Simulation summary

compound & symmetry & functional & mean electron effective mass [m_e] \\
\hline
In2AlPSb2 & Cm & LAK & 0.09 \\